Task: estimate the DFT-PBE result for Zn3SSeTe [No. 8].
Answer: calculated band gap Eg 1.01 eV

Q: What does DFT-PBEsol give for La2Mn2O3Se2 [No. 139] (uniaxial strain ε = -2% along [100]) (remark: doubtful: the gap is so narrow that the bands may be crossed or inverted)?
A: The calculated lowest direct band-gap energy E_dir is 0.224 eV.